crystal; space group; case; functional; remark; defect formation energy at mid-gap [eV]; most stable charge state with the Fermi level at midgap [e]
HZO; P-1, #2; arsenic at the zirconium position, chemically ordered alloy, elemental reservoirs (Δμi = 0 for all species); rev-vdW-DF2 with HSE06 band edges; not checked against measurements; 7.56; -1